DFT results

ωB97X-D3(BJ) predicts that gaseous SbBr2(NH2) (name: amidodibromoantimony) has a shortest Sb-Br distance (center to ligand) of 2.474 Å, a longest Sb-Br distance (center to ligand) of 2.503 Å, a Sb-N distance of 1.993 Å, a Br-Sb-Br angle of 97 degrees, a smallest Br-Sb-N angle of 93 degrees and a largest Br-Sb-N angle of 101 degrees.